Simulation summary

## orthorhombic Mg-Y-Ga-Sn compound MgYGaSn (space group Pmmm)
PBEsol results
remark: without LO-TO splitting
ω_max(Γ): 255 1/cm

## triclinic Zn6S2TeSe3 (space group P1)
r2SCAN results
conduction-band effective mass: 0.14 mₑ

## rhombohedral CdIn4Sb4S (space group R3m)
PET-OMat-S (machine-learned potential) results
polycrystalline shear modulus in the Voigt-Reuss-Hill approximation: 15.74 GPa
E_Hill: 41.64 GPa
single-crystal elastic constant C11: 64.00 GPa
single-crystal elastic constant C12: 28.96 GPa
single-crystal elastic constant C13: 23.31 GPa
single-crystal elastic constant C33: 73.71 GPa

## In4NP3 (space group R3m), +3% biaxial strain in the (0001) plane
r2SCAN results
remark: doubtful: the average over energy may be far from the value at the Fermi level itself, and can even change the other way
DOS near EF (about ±0.2 eV): 0.043 states/eV per atom

## VMnAl2 (space group F-43m), -2% uniaxial strain along [110]
HISS results
remark: doubtful: the k-points may have missed a band edge, or a crossing of bands
calculated band gap: 0.21 eV

## tetragonal NdInOSe2 (space group P4/nmm), external pressure of 4.5 GPa
PBEsol results
cell volume per atom: 19.8 Å³/atom

## tetragonal HfAsP (space group P4/nmm)
HSE06 results
heat of formation: -0.93 eV atom⁻¹

## hexagonal SnGe (tin germanide) (space group P-6m2), uniaxial strain ε = -2% along [0001]
HSE06 results
calculated band gap: 0.00 eV

## SrCu3S4 (space group Cmmm)
r2SCAN results
heat of formation: -0.67 eV atom⁻¹

## orthorhombic Y2ScInN4 (yttrium scandium indium nitride) (space group Cmmm), external pressure of 4 GPa
PBEsol results
remark: doubtful
direction-averaged optical dielectric constant: 10.13
n∞ (orientational average): 3.183

## monoclinic MgGaTlSe2Te2 (space group C2)
PET-MAD-S 1.6 (machine-learned potential) results
heat of formation: -0.63 eV atom⁻¹

## tetragonal TiMoN2 (titanium molybdenum nitride) (space group I41/amd)
PBEsol results
DOS near EF (about ±0.2 eV): 0.589 states/eV per atom